Computed values

sapphire (aluminium oxide), defect pair of a substitutional C impurity at the Al site and a substitutional Si impurity at the Al site, energetically preferred configuration in each charge state; DD-r²SCAN (remark: the supercell may bias an open shell's anisotropy; not checked against measurements); slope of the formation energy with tensile biaxial strain in the (001) plane (charge +1, Fermi level at the valence band top): 371 meV/%; slope of the formation energy with tensile strain under uniaxial stress along [100] (charge +1, Fermi level at the valence band top): 131 meV/%
monoclinic hafnium dioxide, defect pair of a substitutional In impurity at the Hf site and a substitutional N impurity at the O site, energetically preferred configuration in each charge state; HSE06 (remark: the supercell may bias an open shell's anisotropy; not checked against measurements); slope of the formation energy with tensile biaxial strain in the (001) plane (charge +3, Fermi level at the valence band top): -42 meV/%; slope of the formation energy with tensile strain under uniaxial stress along [100] (charge +3, Fermi level at the valence band top): -33 meV/%
tetragonal rutile stannic oxide, defect pair of a substitutional In impurity at the Sn site and a substitutional Sb impurity at the Sn site, energetically preferred configuration in each charge state; HSEsol (remark: the supercell may bias an open shell's anisotropy; not checked against measurements); slope of the formation energy with tensile biaxial strain in the (001) plane (charge +1, Fermi level at the valence band top): -22 meV/%; slope of the formation energy with tensile strain under uniaxial stress along [100] (charge +1, Fermi level at the valence band top): -4 meV/%
monoclinic ZrO2 in P21/c, Mo on Zr's site, in its lowest form at each charge; r2SCAN (remark: the supercell may bias an open shell's anisotropy; not checked against measurements); slope of the formation energy with tensile biaxial strain in the (001) plane (charge 0): 47 meV/%; slope of the formation energy with tensile strain under uniaxial stress along [100] (charge 0): 9 meV/%